{"compound": "BaCaBeSb2", "space_group": "Cmc2_1", "method": "PET-MAD-S 1.6+D3(BJ) (machine-learned potential)", "minimum optical phonon frequency ω_min at the Γ point (imaginary modes negative) [cm⁻¹]": 57.70}
{"compound": "Ti6Mn3TlIn2", "space_group": "Cmmm", "method": "PET-OMat-S (machine-learned potential)", "average volume per atom [Å3/atom]": 16}
{"compound": "Bi2Te2SeS", "space_group": "P-1", "method": "rev-vdW-DF2", "bulk modulus K [GPa]": 25}
{"compound": "Cs2NaGaI4", "space_group": "P2/m", "method": "vdW-DF3-opt1", "formation energy per atom [eV atom⁻¹]": -1.4}
{"compound": "Y2SSe2", "space_group": "Immm", "system": "under biaxial strain of +3% in the (100) plane", "method": "r2SCAN", "strain energy [meV per atom]": 17.50, "direction-averaged in-plane stress σip (positive for tension) [GPa]": 3.181}
{"compound": "MgCd3S4", "space_group": "P3m1", "system": "uniaxially strained by +3% along [0001], zero transverse strain", "method": "r2SCAN", "mean nearest-neighbour (NN) spacing [angstrom]": 2.535, "minimum first-shell distance around Mg [angstrom]": 2.492, "distance from Mg to its farthest first-shell neighbor [angstrom]": 2.506}
{"compound": "BaSrAuAs", "space_group": "F-43m", "method": "HSE06", "calculated minimum direct energy gap [eV]": 1.286}
{"compound": "Sr2LuAgF8", "space_group": "I4/mmm", "method": "PBEsol", "bulk modulus K [GPa]": 80}
{"compound": "Ta2CrCu", "space_group": "Fm-3m", "method": "MACE-MPA-0 (machine-learned potential)", "formation energy per atom [eV atom⁻¹]": 0.1}
{"compound": "InCu3S2", "space_group": "C2/m", "method": "r2SCAN", "average volume per atom [Å3/atom]": 18}
{"compound": "AgCo4Sn", "space_group": "F-43m", "method": "HSE06", "calculated band-gap energy [eV]": 0.0}
{"compound": "Pd2Ga3", "space_group": "P-3m1", "method": "HSE03", "average volume per atom [Å3/atom]": 16}